DFT-r2SCAN predicts that the tetragonal Rh4CoGa5(110) surface (space group P4/mmm) (t_film = 8.4 Å) (remark: doubtful) has a vacuum work function of 4.81 eV.

DFT-r2SCAN gives a neutral vacancy on the ytterbium sublattice in hexagonal YbPt2B (space group P6_222) (36-atom supercell, referenced to the pure elements) (remark: doubtful) a formation energy of 4.35 eV.

DFT-PBEsol predicts that PbSn4SeTe4 (space group I4/mmm) has an arithmetic mean of the Voigt and Reuss shear moduli of 27.75 GPa, a polycrystalline Young's modulus (Hill) of 69.83 GPa, a c11 of 83.63 GPa, a c12 of 56.00 GPa, a c13 of 5.36 GPa and a c33 of 132.3 GPa.

DFT-r2SCAN predicts that a neutral vacancy on the lithium sublattice (site 2 of 6) in triclinic Li6CuB4O10 (space group P1) (42-atom supercell) has a mean outward NN displacement Δr around the defect of -0.059 Å and a maximum host-atom displacement of 1.169 Å.

DFT (LDA) predicts that Mn substituting for Co in CuCoGaO4 (space group Imma) (1 in 4) (remark: not the ground state; doubtful: it includes the strain energy of another functional's geometry) has a substitution energy of -1.59 eV.

DFT-r2SCAN predicts that Zn substituting for Pt in Fe4Pt (space group I4/m) (1 in 5) has a density of states within about 0.4 eV of the Fermi energy of 0.510 states/eV per atom, a near-E_F spin polarization of -45.11 %, a total magnetic moment per cell of 58.15 Bohr magnetons and a highest spin moment of any atom of 2.972 Bohr magnetons.

AM05 predicts that orthorhombic Sr2TeSe5 (space group Cmm2) has a formation enthalpy of -1.06 eV per atom.

r2SCAN+SOC gives indium at the tin position (site 3 of 4) in trigonal TaSn4S7Se3 (space group P3m1) (1-in-12 replacement) a density of states within about 0.4 eV of the Fermi energy of 0.212 states/eV per atom.

optPBE-vdW predicts that the orthorhombic ZrCoGe(010) surface (space group Pnma) (t_film = 7.8 Å) has a density of states within about 0.2 eV of the Fermi energy of 0.872 states/eV per atom.

r2SCAN+SOC predicts that the (10-10) surface of TaAu5 (space group P-62m) (4.3 Å film) (remark: doubtful: it includes the strain energy of another functional's geometry) has a surface formation energy of 1.46 J m⁻².

DFT-r2SCAN predicts that the rhombohedral CsO3Br(11-20) surface (space group R3m) (t_film = 12.9 Å) has a surface formation energy of 0.21 J m⁻².

r2SCAN-L predicts that N substituting for O (6-fold site) in Rb2LaNb2O7Cl (space group P4/mmm) (7.14% N) has a calculated largest energy gap near the Fermi level of 0.378 eV.

BEEF-vdW predicts that Be substituting for Zn in Cu2ZnSnS4 (space group I-4) (1 in 4) (remark: doubtful) has a calculated largest energy gap near the Fermi level of 0.695 eV.

DFT-r2SCAN gives a neutral vacancy on the phosphorus sublattice (site 3 of 4) in monoclinic In5NP4 (space group Cm) (30-atom supercell) (remark: doubtful: the moment doesn't fit the electron count, so bands are partly filled on this k-mesh) a total magnetic moment per cell of 0.556 Bohr magnetons and a highest spin moment of any atom of 0.035 Bohr magnetons.

PET-OMAD-S (machine-learned potential) predicts that VWPd4 (space group P4/mmm) has an arithmetic mean of the Voigt and Reuss shear moduli of 87.08 GPa, a polycrystalline Young's modulus (Hill) of 229.5 GPa, a c11 of 361.1 GPa, a c12 of 106.2 GPa, a c13 of 162.4 GPa and a c33 of 302.3 GPa.

r2SCAN+rVV10 gives the (100) surface of Cs2NiBr5 (space group I4mm) (15.0 Å film) a valence band maximum below the vacuum level of 6.29 eV.

HSE12 predicts that orthorhombic Ir3Rh2Cu2 (space group Imm2) has a calculated energy band gap of 0.00 eV.

WC gives the orthorhombic PtSi(110) surface (t_film = 9.1 Å) (remark: doubtful: it includes the strain energy of another functional's geometry) a surface formation energy of 1.80 J m⁻².

DFT-PBEsol gives the tetragonal CoCu3Al(110) surface (space group I4mm) (t_film = 5.6 Å) a density of states within about 0.2 eV of the Fermi energy of 0.744 states/eV per atom, a near-E_F spin polarization of -44.14 % and a highest spin moment of any atom of 1.752 Bohr magnetons.

DFT-PBEsol predicts that SrAuAs (space group P-6m2) has a V/N of 24.4 Å³/atom.

DFT-r2SCAN predicts that the tetragonal NiSi(101) surface (space group P4/mmm) (t_film = 10.1 Å) has a vacuum work function of 4.75 eV. Measurements on NiSi (Pnma) find a work function of 4.84 eV.

DFT-r2SCAN gives the trigonal Rh2In3(0001) surface (space group P-3m1) (t_film = 5.5 Å) a mean nearest-neighbor separation of 2.741 Å, a vertical distance between the film's topmost and bottommost nuclei of 3.799 Å and a min. internuclear distance of 2.730 Å.

DFT-PBEsol predicts that the orthorhombic GaTaO4(010) surface (space group Pbcn) (t_film = 17.4 Å) has a surface formation energy of 1.21 J m⁻².

DFT-r2SCAN predicts that the tetragonal CoCu2(001) surface (space group I4/mmm) (t_film = 5.5 Å) has a total magnetic moment per atom of 0.59 Bohr magnetons per atom.

DFT-HSE06 predicts that Nb substituting for Ta in TaMo6 (space group R-3) (1 in 5) has a substitution energy of 0.09 eV.

AM05 gives neutral copper in an interstitial position in tetragonal MgZn2Se3 (space group I-4m2) (30-atom supercell, referenced to the pure elements) (remark: doubtful: it includes the strain energy of another functional's geometry) a formation energy of 2.29 eV.

DFT-HSE06 gives neutral hydrogen in an interstitial position in trigonal Ba3Hf2MnO9 (space group P-3m1) (30-atom supercell) a maximum host-atom displacement of 0.249 Å.

r2SCAN+SOC gives arsenic at the germanium position in tetragonal YCoRuGe2 (space group I-4m2) (with 10% arsenic) a density of states within about 0.4 eV of the Fermi energy of 0.434 states/eV per atom.

DFT-r2SCAN predicts that a neutral I vacancy (site 1 of 2) in KNa2YI6 (space group R3) (30-atom cell) has a mean outward NN displacement Δr around the defect of 0.465 Å and a maximum host-atom displacement of 2.544 Å.

DFT-HSE06 gives a neutral vacancy on the titanium sublattice in tetragonal ScTiAl6 (space group P4/mmm) (64-atom supercell) a density of states within about 0.4 eV of the Fermi energy of 0.294 states/eV per atom.

SOGGA gives Zr substituting for Nb (next to 2 Al, 6 Mo and 6 Nb) in Nb6Mo5Al (space group C2/m) (1 in 12) a substitution energy of 0.21 eV.

DFT-HSE06 predicts that the (100) surface of Ba2CrO3F (space group P4/nmm) (5.9 Å film) has a surface formation energy of 0.87 J m⁻².